At the transition-state theory on r2SCAN+rVV10 level, one H2O molecule in a-GeSe (at one supercell's bottleneck, with a closest H–Se contact of 2.33 Å and its centre 2.62 Å from the nearest atom of the empty host) (remark: not checked against measurements; a learned potential made the glass; uncertain by an order of magnitude or more; a real film may be far more permeable) shows a log10 permeability coefficient (mol m⁻¹ s⁻¹ Pa⁻¹) for that cell at 200 °C, dilute gas of -16.1 and a log10 permeability coefficient (mol m⁻¹ s⁻¹ Pa⁻¹) for that cell at 400 °C, dilute gas of -15.7.

According to transition-state theory on r2SCAN on r2SCAN+rVV10 geometries, one N2 molecule in amorphous Hf2Si2O5N2 (remark: not checked against measurements; a learned potential made the glass; for the intact gas, which may also react with the glass; uncertain by an order of magnitude or more; a real film may be far more permeable; in some cells the barrier is only a lower bound for its path, or the gas is partly an ion, which semilocal DFT favours) has a decadic logarithm of the gas permeability coefficient in mol/(m s Pa), low-concentration limit, 25 °C, median of 5 model cells of -67.4, a decadic logarithm of the gas permeability coefficient in mol/(m s Pa), low-concentration limit, 200 °C, median of 5 model cells of -48.4, a decadic logarithm of the gas permeability coefficient in mol/(m s Pa), low-concentration limit, 400 °C, median of 5 model cells of -38.6 and a decadic logarithm of the gas permeability coefficient in mol/(m s Pa), low-concentration limit, 900 °C, median of 5 model cells of -28.7.